formula & space group & case & functional & remark & result & observed \\
\hline
monoclinic LaBO$_3$ & - & (11$\bar{1}$)-oriented surface & r2SCAN+rVV10 & - & ionization potential 6.14 eV & - \\
PrGeO & R$\bar{3}$m, #166 & - & HSE06 & 4f levels left out & calculated least direct gap 1.34 eV; calculated band gap with spin-orbit coupling 1.19 eV & - \\
TiSi$_2$O$_6$ & P4$_2$/mnm, #136 & - & r²SCAN & - & calculated least direct gap 2.02 eV & - \\
Ag$_2$FeSnTe$_4$ & I$\bar{4}$2m, #121 & - & HSE06 & - & calculated least direct gap 0.65 eV & - \\
In$_2$SnSe & I$\bar{4}$2d, #122 & - & HSE06+D3 & - & highest vibration at Γ, without the longitudinal shift, in HSE06 208 cm⁻¹ & - \\
VPtAl & P6$_3$/mmc, #194 & - & r²SCAN & - & largest atomic moment 1.91 μB; magnetisation 0.00 T; size of the spin polarisation at Fermi level 0.00 %; lead of parallel spins over the best other order -166 meV per magnetic atom & - \\
CaGe4O9 & C2 & - & r2SCAN+rVV10 & - & volume 12.0 Å³/atom & - \\
MgZn$_2$S$_3$ & Cmc2$_1$, #36 & - & B3LYP & - & electronic permittivity 4.59; lowest optical vibration at Γ 79 cm⁻¹; highest vibration at Γ, with the longitudinal shift 384 cm⁻¹ & - \\
GaAl$_3$P$_4$ & P$\bar{4}$3m, #215 & - & the Bethe-Salpeter equation for an X-ray absorption spectrum (on r2SCAN's bands) & - & cross-section at the first peak of the P K edge by the Bethe-Salpeter equation 0.27 Mb & - \\
Sr$_2$Bi$_4$Ti$_5$O$_{18}$ & P1, #1 & - & HSE06 & - & magnetic moment 0.00 μB/atom & - \\
wurtzite-stannite Ag$_2$HgGeS$_4$ & - & carriers: holes, per-atom: 0.05 & r²SCAN & - & superconducting temperature with 0.05 holes per atom in r2SCAN 0.1 K; superconducting temperature by anisotropic theory with 0.05 holes per atom in r2SCAN 0.2 K; electron-phonon coupling λ with 0.05 holes per atom in r2SCAN 0.357; logarithmic mean energy of the phonons that couple with 0.05 holes per atom in r2SCAN 7.7 meV & - \\
Ba$_3$W$_2$O$_9$ & R$\bar{3}$c, #167 & - & r2SCANh & - & calculated band gap 4.84 eV & - \\
In$_3$S$_4$ & Fd$\bar{3}$m, #227 & - & r²SCAN & - & spread of the superconducting gap over the Fermi surface in r2SCAN, with any correction for spin-orbit coupling 40 %; London penetration depth without defects in r2SCAN, with any correction for spin-orbit coupling 87 nm; coherence length without defects in r2SCAN, with any correction for spin-orbit coupling 22 nm; product of λ and the phonons' mean square energy in r2SCAN, with any correction for spin-orbit coupling 367 meV²; logarithmic mean energy of the phonons that couple in r2SCAN, with any correction for spin-orbit coupling 9.9 meV; depairing current density without defects 59 MA/cm² & - \\
AgZn2InPo4 & I-42m & - & r²SCAN & - & bulk modulus 39 GPa & - \\
Ag$_2$S$_3$ & Fdd2, #43 & - & r²SCAN & - & electronic permittivity by r2SCAN 7.10 & - \\
CaDyScSe4 & Pnma & - & r2SCAN, quasi-harmonic to first order & - & mean linear thermal expansion at 300 K by r2SCAN 12.3 10⁻⁶/K; mean linear thermal expansion from 300 to 1000 K by r2SCAN 12.8 10⁻⁶/K; mean Grüneisen parameter at 300 K by r2SCAN 1.402; thermal pressure coefficient at 300 K by r2SCAN 2.18 MPa/K & - \\
TiTaC2 & P4/mmm & - & the bands' velocities (r2SCAN, with PBEsol's spin-orbit correction) & - & plasma energy in r2SCAN, with any correction for spin-orbit coupling 6.35 eV & - \\
Zn$_2$TaN$_3$ & Cmc2$_1$, #36 & - & r²SCAN & - & bulk modulus 157 GPa & - \\
Cu$_2$SiTe$_2$S & Cmc2$_1$, #36 & - & Boltzmann equation in r2SCAN & - & share of the lattice thermal conductivity that is tunnelling between modes at 300 K by the Boltzmann equation in r2SCAN 1.80 %; ratio of the lattice thermal conductivity in r2SCAN at 300 K in the best direction to that in the worst 1.07; lattice thermal conductivity in r2SCAN at 300 K in the worst direction 4.26 W/(m K); mean width of the phonons, as a share of their frequency, in r2SCAN at 300 K 2.0 %; mean lattice thermal conductivity at 300 K by the Boltzmann equation in r2SCAN 4.37 W/(m K) & - \\
SnV$_4$O$_{12}$ & P$\bar{1}$, #2 & - & HSE06 & - & calculated band gap 3.62 eV & - \\
Mg$_2$Cd$_2$Te$_3$Se & C2, #5 & - & Meep, on r2SCAN+rVV10 with the gap of HSE06 & - & efficiency of a flat lens's zone at 633 nm 65.4 % & - \\
Cu$_2$AlBS$_4$ & I$\bar{4}$, #82 & - & r2SCAN+rVV10 & - & formation energy -0.71 eV/atom & - \\
Ga$_3$AlSb$_4$ & P$\bar{4}$3m, #215 & - & r2SCAN+rVV10 & - & magnetic moment 0.00 μB/atom & - \\
Mg$_2$Sn$_2$As$_3$P & C2, #5 & temperature: 300 & Boltzmann equation in PET-MAD, on a structure that the potential relaxed and DFT didn't & - & mean lattice thermal conductivity at 300 K by the Boltzmann equation in a learned potential 12.66 W/(m K); lattice thermal conductivity in its best direction at 300 K by the Boltzmann equation in a learned potential 13.99 W/(m K); lattice thermal conductivity in its worst direction at 300 K by the Boltzmann equation in a learned potential 11.95 W/(m K); ratio of the best direction's lattice thermal conductivity to the worst's at 300 K by the Boltzmann equation in a learned potential 1.17; mean lattice thermal conductivity with one isotope of each element at 300 K by the Boltzmann equation in a learned potential 12.97 W/(m K); mean width of the phonons, as a share of their frequency, at 300 K by the Boltzmann equation in a learned potential 0.80 % & - \\
GaAlSb2 & R3m & - & HSE06 & - & lattice thermal conductivity in its best direction at 300 K by the Boltzmann equation in HSE06 44.15 W/(m K) & - \\
In$_2$Se$_3$ & Cc, #9 & - & AMSET without the carriers' screening of phonons (r2SCAN's bands fitted to HSE06's, with spin-orbit coupling) & - & share of polar phonons in the pure crystal's scattering of holes at 600 K 90 %; ratio of the best axis's peak power factor with holes at 600 K by AMSET to the worst axis's at that doping 6.3; peak power factor with holes at 600 K by AMSET along the best axis 6.9 μW/(cm K²); conductivity with 10¹⁹ holes per cm³ at 600 K by AMSET 9 S/cm; mobility with 10¹⁹ holes per cm³ at 600 K by AMSET 6 cm²/(V s) & - \\
BiS$_2$ & C2/m, #12 & - & HSE06 & - & calculated least direct gap 1.92 eV & - \\
orthorhombic LaLuO$_3$ & - & - & r2SCANh & - & calculated least direct gap 5.92 eV; calculated band gap with spin-orbit coupling 5.83 eV; density 8.23 g/cm³; energy above competing phases -12 meV/atom & optical gap 5.6 eV (perovskite) \\
benitoite-type SnBaSi₃O₉ & - & - & r2SCANh & - & calculated least direct gap 5.83 eV; density 4.14 g/cm³; energy above competing phases -30 meV/atom & - \\
Ag$_3$Sb & Fm$\bar{3}$m, #225 & - & r²SCAN & - & root-mean-square Fermi velocity 6.41 10⁵ m/s; plasma frequency along a 3.55 eV; plasma frequency along b 3.55 eV; plasma frequency along c 3.55 eV & - \\
Mg$_2$CdZn$_2$Se$_5$ & Imm2, #44 & - & r2SCAN+rVV10 & - & volume 25.0 Å³/atom & - \\
P2Te3O11 & P21/c & (101) surface & r²SCAN & - & surface energy 0.51 J/m2 & - \\